[DFT-PBEsol] ordered Rb2Al1.5In1.5 [#44] (remark: doubtful: the cell and its end members may not have kept one structure): ΔH_mix relative to Rb2In3 (I4/mmm) and Rb2Al3 (I4/mmm) = 37.85 meV atom⁻¹